Calculated properties

Calculations on adsorbed SiH4 on the mixed Ru/Si-terminated (110) surface of CsCl-type RuSi with a precoverage of 13.4 O atoms per nm² (periodic surface cell of 0.97 square nanometres) with rev-vdW-DF2 (remark: this method missed its lab check on clean surfaces; the surface itself rearranges; the layer rearranges into a lower form than its reference; it may split as it lands; an adsorbed state may be short-lived; may include a further rebuilding of the surface; it binds differently on the clean surface) yield a ΔΔE_ads vs. clean surface (positive = weaker binding) of 1.32 eV.
With optB88-vdW//rev-vdW-DF2, we obtain for Ru(C2H5)Cp(CO)2 adsorbed on Ru(10-15) precovered with 11.8 H per nm² (periodic surface cell of 1.69 square nanometres) (remark: the same calculation in rev-vdW-DF2 missed its lab check on clean surfaces; it binds differently on the clean surface) a ΔΔE_ads vs. clean surface (positive = weaker binding) of 1.44 eV.
With optB88-vdW//rev-vdW-DF2, we obtain for adsorbed (CH3)2NNH2 on Mo(110) with preadsorbed CO at 10.7 per nm² (periodic surface cell of 1.12 square nanometres) (remark: the same calculation in rev-vdW-DF2 missed its lab check on clean surfaces) an Ead (negative = bound) of -0.88 eV and a ΔΔE_ads vs. clean surface (positive = weaker binding) of 0.93 eV.
With PBEsol + defect scattering theory, we obtain for off-center N on Cu's site in CuAl (C2/m) (the 4i Cu site whose nearest neighbor is Al at 2.38 Å, cell with β = 125°) (remark: not checked against measurements; another form may be the real one; another form has nearly the same energy) an average residual resistivity per at.% over crystal directions, dilute limit of 19.4 μΩ cm per at.%.
Calculations on the complex formed by an Al-on-Zn substitution and an Ag-on-Zn substitution in zincblende zinc sulphide (most stable geometry for each charge state) with r2SCAN (remark: not checked against measurements) yield a relaxation volume for q = +1, EF at the VBM of 9.0 Å3, a relaxation volume ΔV_rel of the +1 charge state, Fermi energy at the conduction band edge of 18.4 Å3, a lowest (most negative or least positive) strain derivative of the formation energy among defect orientations, (001) biaxial tension, charge state +1, Fermi level at the valence band maximum of -80 meV/%, a largest (most positive) strain derivative of the formation energy among defect orientations, (001) biaxial tension, charge state +1, Fermi level at the valence band maximum of -14 meV/%, a lowest slope of formation energy vs. tensile strain among defect orientations, uniaxial stress along [110], charge +1, Fermi level at the valence band maximum of -46 meV/% and a max. dE_f/dε over orientations (uniaxial stress ∥ [110], tensile ε > 0, q = +1, EF = E_VBM) of 2 meV/%.
With HSE06, we obtain for a W-on-Ge substitution in rutile germania a free-to-bound emission linewidth at 300 K (electron capture in charge state +2) of 0.67 eV.
With G0W0@ωB97X-D3(BJ)//ωB97X-D3(BJ), we obtain for gaseous Mo(CO)(NH3) (name: ammine(carbonyl)molybdenum) (remark: not checked against measurements) a vertical ionization energy from occupied level 1 (counted from the HOMO, degenerate levels as one) of 5.4 eV, a vertical ionization energy from occupied level 2 (counted from the HOMO, degenerate levels as one) of 6.5 eV, a vertical ionization energy from occupied level 3 (counted from the HOMO, degenerate levels as one) of 6.7 eV, a vertical ionization energy from occupied level 4 (counted from the HOMO, degenerate levels as one) of 7.1 eV, a vertical ionization energy from occupied level 5 (counted from the HOMO, degenerate levels as one) of 7.3 eV and a vertical ionization energy from occupied level 6 (counted from the HOMO, degenerate levels as one) of 12.5 eV.
Calculations on the gas-phase silylation TaCp(CO)4 + SiH4 → Ta(SiH3)(CO)4 + CpH with ωB97M-V//ωB97X-D3(BJ) (remark: not checked against measurements; an atom bridges the metal and another atom in the product) yield an enthalpy of reaction at 298 K of 289.4 kJ mol⁻¹, a Gibbs free energy of reaction at 100 °C and 1 bar of 274.0 kJ mol⁻¹, a Gibbs free energy of reaction at 200 °C and 1 bar of 269.5 kJ mol⁻¹, a Gibbs free energy of reaction at 300 °C and 1 bar of 264.9 kJ mol⁻¹ and a Gibbs free energy of reaction at 400 °C and 1 bar of 260.3 kJ mol⁻¹.
Calculations on the reaction Rh(MeCp)(chd)* + O* → Rh(cyclo[C(CH2)CHCHCHCH])(chd)* + OH* on Rh(100) (chd: 1,3-cyclohexadiene) with harmonic transition-state theory on rev-vdW-DF2 (remark: this method missed its lab check on barriers; an adsorbate's ring lies on the surface, and has nearly left its metal) yield a log10(k_rev/s⁻¹) at 300 °C, per site at unit coverages of -19.7.
Calculations on the gas-phase dissociative ionization e⁻ + TiCl3(hfac) → TiCl2(hfac) + Cl⁺ + 2 e⁻ (hfac: hexafluoroacetylacetonato) with r2SCAN-D4//ωB97X-D3(BJ) (remark: not checked against measurements) yield a thermodynamic energy threshold E_thr at 0 K of 16.13 eV.
With HISS, we obtain for the complex formed by an Al-on-Hf substitution and an Al-on-Hf substitution in monoclinic hafnia (#14) (overall spin moment 1 μB when the defect charge is +1, 0 μB when it is 0) (remark: the same atoms are lower as another defect) a ΔQ (+1/0) of 3.66 amu^½ Å and a max. atomic displacement, +1/0 of 0.14 Å.
Calculations on Al on Hf's site next to Ta on Hf's site in HfZrO4 (Pc) (polar orthorhombic phase, Hf and Zr in alternate (001) planes, charge -1, spin 1/2, about C1 symmetry, nucleus: Zr with 7 O at 2.08 to 2.29 Å, 3.39 Å from the atom with the most spin) with DD-PBE0 on HSE06 geometries (remark: hardly checked against measurements for such a metal; the isotropic part is numerically unsure by about 3 MHz; the isotropic part lacks core polarization) yield a ⁹¹Zr isotropic hyperfine coupling constant of -6.17 MHz.
Calculations on the reaction AlBr* + F* + SiBr4(g) → AlBr2* + SiFBr3(g) at a top Al atom (originally bonded to 3 F and 3 O) on fluorinated α-Al2O3 (0001) surface with an F coverage of 10.2 nm⁻² (reconstructed surface, 1.37 nm² cell) with r2SCAN+rVV10 (remark: not checked against measurements; the surface has many rebuilt forms, and lower ones may exist) yield a ΔE_rxn for the ligand-uptake step of -0.04 eV.
Calculations on Ca-doped polar orthorhombic HfO2 (Pca2₁) with Ca on 6.25% of cation sites and charge-compensating vacancies on 3.12% of O sites ((111) layer under equibiaxial strain of 0%, one Hf30Ca2O62 special quasi-random cell, domain-wall-free polarization reversal through the tetragonal phase) with r2SCAN+rVV10 (remark: the tetragonal structure is distorted) yield a mean anion–cation relative displacement of 0.495 Å and an anion effective charge Z_eff averaged over its displacement of -1.95 e.
Calculations on B on Al's site next to Zr on Al's site in wurtzite AlN (P63mc) (charge -1, spin 1, about Cs symmetry, nucleus: Zr with 5 N at 2.13 to 2.60 Å, part of the defect and with the most spin) with r2SCAN on HSE06 geometries (remark: hardly checked against measurements for such a metal; sensitive to the k-mesh; much of the isotropic part may be the PAW potential's error; the isotropic part is numerically unsure by about 3 MHz; the orbital term is left out, and may be large; the isotropic part lacks core polarization; in a test radical the isotropic part was over 25% off the all-electron value) yield a ⁹¹Zr isotropic hyperfine coupling constant of -10.5 MHz.
Calculations on the complex formed by a Hf-on-Y substitution and a Ca-on-Y substitution in cubic yttria (charge -1, spin 1/2, on the Y site with 6 O at a mean 2.28 Å and the Y site with 6 O at a mean 2.28 Å, about C1 symmetry, nucleus: Y with 6 O at 2.24 to 2.38 Å, 3.8 Å from the atom with the most spin) with PBEsol on HSE06 geometries yield a spin density integrated over the atom's Voronoi cell of 0.133 electrons.